{"formula": "Ti2AlSi", "sg": "P4/mmm, #123", "xc": "PBEsol", "softest optical mode frequency at q = 0 (negative if unstable) [cm⁻¹]": 259.9}
{"formula": "ZnInGaS4", "sg": "I-4", "case": "on the lattice of ZnInGaSe4", "xc": "PBEsol", "softest optical mode frequency at q = 0 (negative if unstable) [cm⁻¹]": 88.94, "ε∞ (isotropic average)": 6.071, "direction-averaged n(0)": 2.464}
{"formula": "SrAl2Se4", "sg": "I422", "xc": "PET-OMat-S+D3(BJ) (machine-learned potential)", "softest optical mode frequency at q = 0 (negative if unstable) [cm⁻¹]": 39.12, "isotropic average of the lattice thermal conductivity tensor at 300 K [W m⁻¹ K⁻¹]": 2.292, "phonon thermal conductivity κph in the plane normal to c at 300 K [W m⁻¹ K⁻¹]": 1.402, "lattice thermal conductivity parallel to c (300 K) [W m⁻¹ K⁻¹]": 4.071, "κl,avg (300 K, no isotope scattering) [W m⁻¹ K⁻¹]": 2.328}
{"formula": "Cu2MnGeSe3Te", "sg": "Cm, #8", "xc": "PET-OMat-S (machine-learned potential)", "softest optical mode frequency at q = 0 (negative if unstable) [cm⁻¹]": 50.94}